{"compound": "LaZn2GeC", "space_group": "Cmcm", "system": "+1.6% (001) biaxial strain, out-of-plane dimension fixed", "method": "DFT (LDA)", "density of states within about 0.2 eV of the Fermi level [states/eV per atom]": 0.419}
{"compound": "Ni3Au4", "space_group": "I4/mmm", "system": "-1.2% uniaxial strain along [100]", "method": "DFT-PBEsol", "density of states within about 0.2 eV of the Fermi level [states/eV per atom]": 0.964, "spin polarisation near the Fermi level [%]": -40.44, "largest spin moment on one atom [μB]": 0.500, "energy relative to the unstrained cell [meV/atom]": 0.249, "uniaxial stress, positive in tension [GPa]": -0.509}
{"compound": "Ir2PbB2", "space_group": "I4/mmm", "method": "OFR2", "remark": "doubtful", "density of states within about 0.2 eV of the Fermi level [states/eV per atom]": 0.505}
{"compound": "YRh3Si2", "space_group": "P6/mmm", "method": "AM05", "density of states within about 0.2 eV of the Fermi level [states/eV per atom]": 0.285}